Computed values

crystal	space group	system	method	result
alpha-alumina	R-3c, no. 167	Ca_{Al} center, charge +1, spin 1, about C1 symmetry, nucleus: Al with 6 O at 1.80 to 2.05 Å, 2.0 Å from the atom with the most spin, mean of 2 alike	r²SCAN on HSE06 geometries	quadrupole coupling eQVzz/h of ²⁷Al 4.99 MHz; net spin on the atom (in its Voronoi cell) -0.006 electrons
aluminum nitride	-	Cr_{Al} center, charge -1, spin 2, about C3v symmetry, nucleus: Al with 4 N at 1.88 to 1.90 Å, 5.36 Å from the atom with the most spin, mean of 6 alike	DFT-HSE06	quadrupole coupling eQVzz/h of ²⁷Al 1.95 MHz; field-gradient asymmetry η 0.48; net spin on the atom (in its Voronoi cell) 0.000 electrons